| Crystal | Case | Method | Remark | Result |
|---|---|---|---|---|
| Zr_W substitutional defect in amorphous W$_2$N | averaged over the different sites | DFT (r2SCAN) | not checked against measurements; a learned potential made the glass; some hops differ from the host atom's; sites were chosen for an easy hop of the host's atom | binding energy to a neighbouring W vacancy (positive if they attract) 0.56 eV |
| Ru_W substitutional defect in amorphous W$_{39}$Si$_{23}$N$_{38}$ | averaged over the different sites | DFT (r2SCAN) | not checked against measurements; a learned potential made the glass; some hops differ from the host atom's; sites were chosen for an easy hop of the host's atom | binding energy to a neighbouring W vacancy (positive if they attract) -0.06 eV; activation energy of the vacancy hop relative to W's own (barrier difference less binding) -0.19 eV |
| Mg on W's site in amorphous W2N | mean over sites | DFT (r2SCAN) | not checked against measurements; a learned potential made the glass; only 2 sites gave a value; sites were chosen for an easy hop of the host's atom | binding energy to a neighbouring W vacancy (positive if they attract) 0.13 eV; barrier to hop into a neighbouring W vacancy 0.66 eV; activation energy of the vacancy hop relative to W's own (barrier difference less binding) -1.73 eV |
| Rh on W's site in amorphous WSi2 | mean over sites | DFT (r2SCAN) | not checked against measurements; a learned potential made the glass; sites were chosen for an easy hop of the host's atom | binding energy to a neighbouring W vacancy (positive if they attract) 0.41 eV; barrier to hop into a neighbouring W vacancy 1.74 eV; activation energy of the vacancy hop relative to W's own (barrier difference less binding) -1.02 eV |
| Ru_W substitutional defect in amorphous Ta$_{40}$W$_{35}$Si$_{25}$ | averaged over the different sites | RPBE on r²SCAN geometries | not checked against measurements; a learned potential made the glass; only 2 sites gave a value; sites were chosen for an easy hop of the host's atom | binding energy to a neighbouring W vacancy (positive if they attract) 0.13 eV; barrier to hop into a neighbouring W vacancy 1.17 eV; activation energy of the vacancy hop relative to W's own (barrier difference less binding) -0.38 eV |
| Mo on W's site in amorphous Ni55W45 | mean over sites | RPBE on r²SCAN geometries | not checked against measurements; a learned potential made the glass; only 1 site gave a value; sites were chosen for an easy hop of the host's atom | binding energy to a neighbouring W vacancy (positive if they attract) 0.01 eV; barrier to hop into a neighbouring W vacancy 0.87 eV |
| Nb_W substitutional defect in amorphous W$_2$N | averaged over the different sites | PBEsol on r²SCAN geometries | not checked against measurements; a learned potential made the glass; sites were chosen for an easy hop of the host's atom | binding energy to a neighbouring W vacancy (positive if they attract) 0.14 eV |
| Ag_W substitutional defect in amorphous W$_2$C | averaged over the different sites | PBEsol on r²SCAN geometries | not checked against measurements; a learned potential made the glass; only 1 site gave a value; sites were chosen for an easy hop of the host's atom | binding energy to a neighbouring W vacancy (positive if they attract) -0.68 eV; barrier to hop into a neighbouring W vacancy 0.66 eV; activation energy of the vacancy hop relative to W's own (barrier difference less binding) 0.39 eV |